DFT results

Task: estimate the DFT (LDA) result for Mg2C3 (Pnnm) (remark: doubtful: it includes the strain energy of another functional's geometry).
Answer: ΔHf 0.18 eV/atom
Measurements on it find a formation enthalpy of 79.5 kJ/mol (298 K).

Task: estimate the DFT-PBEsol result for Sn₂C₉Si₅ (No. 160).
Answer: ΔHf 0.79 eV/atom

Task: estimate the SevenNet-l3i5 (machine-learned potential) result for HfTe₅ (hafnium pentatelluride) (No. 63) (remark: doubtful: it includes the strain energy of another functional's geometry).
Answer: ΔHf -0.46 eV/atom

Q: What does PET-OMAD-S (machine-learned potential) give for Mg5ZnSSe5 (R3)?
A: The ΔHf is -1.16 eV/atom.

Q: What does PET-OMat-S (machine-learned potential) give for TiPtCo2 (P21/m)?
A: The ΔHf is -0.46 eV/atom.

Q: What does AM05 give for Zr₈NiRuGa₂ (No. 89) (remark: doubtful: it includes the strain energy of another functional's geometry)?
A: The ΔHf is -0.40 eV/atom.

Q: What does r2SCAN+D3(BJ) give for C₅H₄N₂O₃Se₂ (No. 2)?
A: The ΔHf is -0.36 eV/atom.

Task: estimate the r2SCAN+D3(BJ) result for C₇H₅As (No. 7).
Answer: ΔHf 0.26 eV/atom